Computed values

Task: estimate the DFT (LDA) result for Li2ScInTe4 [Fdd2, No. 43] (remark: doubtful: it includes the strain energy of another functional's geometry).
Answer: energy of mixing from LiScTe2 and LiInTe2 in the Pnnm structure 12.65 meV/atom

Q: What does MS0 give for Li4Sc3InTe8 [C2/m] (remark: doubtful: it includes the strain energy of another functional's geometry)?
A: The energy of mixing from LiScTe2 and LiInTe2 in the Pnnm structure is 7.989 meV/atom.